Computed values

| crystal | space group | theory | band center of the strongest IR absorption [cm⁻¹] | integrated intensity of the strongest infrared absorption band [km/mol] | IR intensity summed over all modes [km/mol] | highest polar longitudinal optical phonon frequency [cm⁻¹] |
|---|---|---|---|---|---|---|
| Tb2Se3 | Pnma, No. 62 | r²SCAN | 154 | 348 | 1359 | 211 |